DFT results

Calculations on the initial uptake of bis(ethylcyclopentadienyl)ruthenium after the inhibitor chlorotrimethylsilane (100 Pa; a full layer wherever it stays) on clean TiN(100) versus NH2/NH-terminated amorphous Si3N4 (4.3 and 4.3 nm⁻², respectively) (P_prec = 10 Pa) with transition-state theory on optB88-vdW//r2SCAN+rVV10 (no better than guessing on published processes) (remark: r2SCAN+rVV10 missed its lab check on sticking probabilities; first steps on ideal surfaces, not a film's selectivity; one patch of a glass that a learned potential made; the limits are for a further step that takes 1 s or no time; the slab has a lower form; this approach missed its lab check on selectivity) yield a lower-bound estimate of the decadic logarithm of the uptake-rate ratio of TiN(100) to Si3N4 at 250 °C of 11.6, a lower-bound estimate of the decadic logarithm of the uptake-rate ratio of TiN(100) to Si3N4 at 350 °C of 9.8, an upper limit of the base-10 logarithm of the uptake rate on TiN(100) relative to Si3N4 at 250 °C of 13.9 and an upper limit of the base-10 logarithm of the uptake rate on TiN(100) relative to Si3N4 at 350 °C of 11.8.